Simulation summary

Calculations on Nb substituting for Ti in BaTiO3 in Pm-3m (1 in 8) with PW91 yield a calculated largest eigenvalue gap in the neighborhood of the Fermi level of 1.886 eV and a calculated HOMO-LUMO gap of 0.000 eV. As measured, undoped BaTiO3 (Pm-3m) has a band gap of 3.41 eV (thermal gap from high-temperature equilibrium conductivity (above 600 C), conductivity minimum vs PO2).